| Compound | Symmetry | System | Theory | Workfunction [eV] |
|---|---|---|---|---|
| Au4Cu intermetallic | I4/m | (100) facet, 6.4 Å thin film | vdW-DF-cx | 4.86 |